First-principles data

Within ωB97M-V//ωB97X-D3(BJ), gaseous GeCl2Br (name: bromodichlorogermyl radical) is found to have a Cl 3p share of the extra electron's orbital in the relaxed anion of 29 %, a Ge 4s share of the extra electron's orbital in the relaxed anion of 25 %, a Br 4p share of the extra electron's orbital in the relaxed anion of 24 %, a Ge 4p share of the extra electron's orbital in the relaxed anion of 20 % and a root-mean-square radius of the extra electron's orbital in the relaxed anion of 2.2 Å.
decomposition of adsorbed Al(C2H5)2 to adsorbed Al(C2H5) and adsorbed C2H5 on Al/Sc-terminated Al3Sc(111) was studied in harmonic transition-state theory on r²SCAN+rVV10//rev-vdW-DF2 (remark: the same calculation in rev-vdW-DF2 missed its lab check on barriers), where its log10 of the forward rate constant in s⁻¹ (200 °C) equals 4.6, its log10 of the forward rate constant in s⁻¹ (300 °C) equals 5.9, its log10 of the forward rate constant in s⁻¹ (400 °C) equals 6.8 and its log10 of the backward rate constant in s⁻¹ (300 °C, per site at unit coverages) equals 5.4.
The band of the Ge-C stretch of CH3 bonded to Ge (mixed with the motion of the slab's own bonds; one mode per cell) at the reacting site after the step SiH3CH3(g) → SiH3* + CH3* (at the two atoms of one dimer (bare Ge and bare Ge)) on otherwise H-covered Si(001)-2×1 (2.4 nm² cell) was studied in rev-vdW-DF2 (remark: the product may have lower forms), where its harmonic wavenumber equals 546 cm-1.
the gas-phase dissociative ionization e⁻ + Si(iBu)F2 → SiF2⁺ + iBu + 2 e⁻ was studied in r²SCAN-D4//ωB97X-D3(BJ) (remark: not checked against measurements), where its thermochemical threshold energy at 0 K equals 12.23 eV.
A Ga atom (bonded to 4 O; 3.28 Å from the defect) at interstitial H (charge -1; as a hydroxyl; nearest metals Ga at 2.4 Å, In at 2.6 Å, Zn at 2.9 Å, Ga at 3.1 Å and Ga at 3.3 Å) in amorphous phase of In-Ga-Zn-O with 1:1:2 cation stoichiometry was studied in r2SCAN (remark: not checked against measurements; a learned potential made the glass; metals trap two of the electrons, and in HSE06 such forms are almost never as stable as charge +1; includes a lasting rearrangement of the glass; without the cell's charged background, about 0.2 eV higher per unit of positive charge; with the core hole its sign may differ), where its initial-state Ga 1s binding-energy shift (relative to its element's mean in the defect-free film) equals 0.07 eV and its initial-state Ga 1s binding-energy shift (relative to the same atom without the defect) equals -0.27 eV.
C on O's site next to C on Si's site in α-quartz SiO2 [P3221] (charge -1, spin 1/2, about C1 symmetry, nucleus: O with 1 C at 1.41 Å and 1 Si at 1.62 Å, 2.45 Å from the atom with the most spin) was studied in r²SCAN on HSE06 geometries (remark: this charge is never the stable one; in a test radical the isotropic part was over 25% off the all-electron value), where its isotropic ¹⁷O hyperfine coupling a equals -25.0 MHz and its axial ¹⁷O hyperfine coupling b (A∥ = a + 2b) equals -4.33 MHz.
Within ωB97M-V//ωB97X-D3(BJ), the gas-phase dissociation Mo(CO)(PMe3)⁺ → Mo(CO) + PMe3⁺ (remark: not checked against measurements) is found to have a dissociation energy at 0 K of 4.02 eV.
Within B2GP-PLYP-D3(BJ)//ωB97X-D3(BJ), the gas-phase dissociation BH2F → BHF + H (remark: not checked against measurements) is found to have a bond dissociation energy at 0 K of 4.38 eV.
A free-standing 0.73 nm thick (110) film of Au [Fm-3m, No. 225] (5 atomic layers, 300 K, current along [1-10]) was studied in PBEsol on rescaled r²SCAN geometries (remark: not checked against measurements), where its ballistic conductance per width equals 9.22 G₀/nm, its ballistic conductance per cross-sectional area equals 0.990 ×10¹⁵ S/m², its ratio to the bulk's ballistic conductance per area equals 1.08 and its ratio to the bulk's conductivity (at the same constant relaxation time) equals 1.03.
a free-standing (011) film of 16 cation layers cut from polar orthorhombic (Pca21) HfO2 (polar axis c, bare, faces named by its polarization as cut) was studied in r²SCAN+rVV10 (remark: not checked against measurements; the film left that phase as it relaxed, and what it became depends on the search; the phase may yet survive in DFT; a lower form may have been missed; the k-mesh can miss a band edge), where its ionisation energy (polarization's positive face) equals 6.14 eV, its ionisation energy (polarization's negative face) equals 6.14 eV, its electron affinity (polarization's positive face) equals 1.74 eV, its electron affinity (polarization's negative face) equals 1.74 eV and its calculated band gap (counting any surface states) equals 4.4 eV.
A Zn atom (neighbours O at 1.91, 1.97, 2.00 and 2.07 Å; nearest metal Ga at 3.11 Å; 2.37 Å from the defect) at interstitial H (charge +1; as a hydroxyl; nearest metals Zn at 2.4 Å, Zn at 2.4 Å, In at 2.7 Å, In at 3.4 Å and Ga at 3.5 Å) in amorphous phase of In-Ga-Zn-O with 2:2:1 cation stoichiometry was studied in r²SCAN ΔSCF (remark: not checked against measurements; a learned potential made the glass; without the cell's charged background, about 0.2 eV higher per unit of positive charge), where its core-level Zn 2p binding-energy shift (relative to its element's mean in the defect-free film) equals 0.31 eV.
the H-transfer step from adsorbed CCHCHC(CH)CHC to the Rh(111) surface, CCHCHC(CH)CHC* → CCHCHC(C)CHC* + H* was studied in RPBE//rev-vdW-DF2 (remark: not checked against measurements), where its reaction energy (each species adsorbed separately) equals -0.29 eV.